{"formula": "monoclinic HfGeSi4N8", "sg": "Pm", "case": "+2.25% uniaxial strain along [010]", "xc": "GFN1-xTB (tight binding)", "mean atomic volume [Å3/atom]": 12.3}
{"formula": "TiNbC2", "sg": "P4/mmm", "xc": "PET-OMAD-S (machine-learned potential)", "ΔE_f [eV/atom]": -0.82}
{"formula": "orthorhombic Ta2TiSi6", "sg": "C222", "xc": "DFT (PBE)", "near-Fermi-level density of states (DOS, window half-width ≈ 0.2 eV) [states/eV per atom]": 0.245}
{"formula": "trigonal Sn3S5Se", "sg": "P3m1", "case": "-0.75% biaxial strain in the (0001) plane", "xc": "DFT (LDA)", "calculated band-gap energy [eV]": 0.68}
{"formula": "trigonal AlNO4", "sg": "P3121", "xc": "DFT (r2SCAN)", "ΔE_f [eV/atom]": -1.11}
{"formula": "monoclinic SnSi11", "sg": "C2", "case": "on the lattice of GeSi11", "xc": "DFT (PBE)", "hole effective mass (harmonic mean over directions) [m₀]": 0.218}
{"formula": "tetragonal La2CoCuSb4", "sg": "P-4m2", "case": "+0.75% biaxial strain in the (001) plane", "xc": "DFT (PBEsol)", "remark": "doubtful", "magnetic moment [μ_B/atom]": 0.09}
{"formula": "YSc2N3", "sg": "C2/m", "case": "+1.5% biaxial strain in the (001) plane, other dimensions held", "xc": "DFT (r2SCAN)", "calculated band-gap energy [eV]": 0.41}